Calculated properties

Mg$_3$MnTe$_4$ [Pmn2$_1$]
functional: HSE06
calculated least direct gap: 3.28 eV
calculated band gap with spin-orbit coupling: 3.11 eV

Rb$_5$As$_2$I$_2$ [Cmce]
functional: r2SCAN+rVV10
nearest neighbours (As–As): 2.42 Å
nearest neighbours (Rb–As): 3.51 Å
nearest neighbours (Rb–I): 3.59 Å

Pd5SiSb [P4/mmm]
functional: r2SCAN
field gradient Vzz (Si): -0.09 ×10²¹ V/m²
field gradient's asymmetry (Si): 0.00
field gradient Vzz (Sb): 5.01 ×10²¹ V/m²
field gradient's asymmetry (Sb): 0.00
quadrupole coupling size (Sb): 65.7 MHz
highest NQR line (Sb): 19.7 MHz

Nb$_5$GaSb$_2$ [I4/mcm]
functional: r2SCAN
unscreened plasma energy of free electrons: 3.20 eV
least unscreened plasma energy over polarisations: 2.97 eV
lowest plasmon: 19.76 eV
plasmonic quality −ε1/ε2 at 633 nm: 0.00
sunlight absorbed by an opaque piece: 42 %
daylight through a 10 nm film: 21 %

C$_2$H$_7$NS [Cc]
functional: HSE06
calculated band gap: 4.9 eV

Hg2ZnO3 [Cmc21]
functional: r2SCAN
absorption of a small sphere in water (400 to 700 nm): 11 μm²/μm³
absorption of a small sphere in water (700 to 1350 nm): 6.1 μm²/μm³

PrFe$_4$B$_4$ [P4$_2$/n]
functional: r2SCAN
remark: 4f moments left out
log moment slope with log volume: 2.35
hydrostatic bulk modulus: 156 GPa

CsRbZrCl6 [P-31c]
functional: r2SCAN+rVV10
electron mass (in the ab plane): 22 m_e
electron mass (along c): 15 m_e

Cs4PuO5 [I4]
functional: r2SCAN+rVV10
magnetic moment: 0.0 μB per atom

C7H5F2NO [P21]
functional: r2SCAN+rVV10
elastic constant (C46): 3.3 GPa

C10H8MnN14 [P-1]
functional: r2SCAN+rVV10
energy above hull: 376 meV/atom
cohesive energy: 4.85 eV/atom
density: 1.73 g/cm³

Ba$_2$PrInSe$_5$ [Cmc2$_1$]
functional: r2SCAN+rVV10
elastic constant (C11): 87.2 GPa
elastic constant (C12): 24.5 GPa
elastic constant (C13): 31.8 GPa
elastic constant (C22): 50.3 GPa
elastic constant (C23): 27.9 GPa
elastic constant (C33): 56.0 GPa

BaAu2SnBi [P21/m]
functional: r2SCAN+rVV10
wavelength (dip in reflectance): 520 nm
reflectance (dip in reflectance): 49 %

Pd$_2$Pt$_8$In [C2/m]
functional: r2SCAN
quadrupole coupling size (In): 47.3 MHz
highest NQR line (In): 7.76 MHz

C$_3$H$_6$ClN$_3$O$_4$ [Cmc2$_1$]
functional: HSE06
calculated least direct gap: 3.85 eV
calculated band gap with spin-orbit coupling: 3.73 eV

CuNiI$_4$ [C2]
functional: r2SCAN+U+rVV10
magnetic moment: 0.2 μB per atom